Simulation summary

InAlSb2 in P-4m2, neutral Al vacancy, 32-atom cell, from the pure elements by PBE+D3(BJ) (remark: doubtful: it includes the strain energy of another functional's geometry) → formation energy 1.37 eV